First-principles data

r2SCAN gives Ge2BiAsTe5 in Cm, No. 8 an average volume per atom of 31.9 Å³/atom.
PET-MAD-S 1.6 (machine-learned potential) gives Ti2MoB2 in P4/mbm, No. 127 a lowest zone-centre optic mode frequency (negative when imaginary) of 185.1 cm^-1.